DFT results

a-InGaZnO$_{4}$, In atom (neighbours O at 2.06, 2.08, 2.10, 2.10 and 2.20 Å; nearest metal Ga at 3.15 Å), quenched structure 5, no defects
functional: LAK ΔSCF on r2SCAN geometries
remark: not checked against measurements; a learned potential made the glass
core-electron binding energy shift ΔCEBE of In 3d from the In mean in the defect-free film: -0.14 eV